fluorine-functionalized amorphous SiO2 at a coverage of 4.1 F/nm², bis(cyclopentadienyl)ruthenium adsorbed, 1.45 nm² of surface per supercell by r2SCAN+rVV10 (remark: one patch of a glass that a learned potential made; the slab has a lower form) => shortest adsorbate–surface H–Si distance (H of the adsorbate, Si of the surface) 2.98 angstrom, net charge of the adsorbed molecule by Bader charge analysis 0.03 e
fluorine-functionalized amorphous HfO2 at a coverage of 6.7 F/nm², reaction MoO2Cl2 → MoO2Cl* + Cl* at a full inhibitor layer of (dimethylamino)trimethylsilane (bound by SiMe3(NMe2) + F* → C2H6N* + SiC3H9F; 2.5 per nm²), 1.19 nm² of surface per supercell by optB88-vdW//r2SCAN+rVV10 (remark: not checked against measurements; one patch of a glass that a learned potential made; the slab has a lower form) => energy change of reaction from isolated reactants to adsorbed products -1.06 eV
bare W(110) surface, reaction CoCp2 → C10H9Co* + H* (by C-H scission; CoCp2 = bis(cyclopentadienyl)cobalt), 10 Pa gas pressure, 1.13 nm² cell by transition-state theory on rev-vdW-DF2//r2SCAN+rVV10 (remark: this method missed its lab check on sticking probabilities) => log10(k_−1/s⁻¹) for the reverse step at 250 °C 3.0
bare Ru(0001) surface, reaction Mn(EtCp)2 → Mn(EtCp)* + EtCp* (Mn(EtCp)2 = bis(ethylcyclopentadienyl)manganese), 1.01 nm² of surface per supercell by r2SCAN+rVV10 (remark: not checked against measurements; the gas's spin state is unsure) => energy change of reaction from isolated reactants to adsorbed products -5.25 eV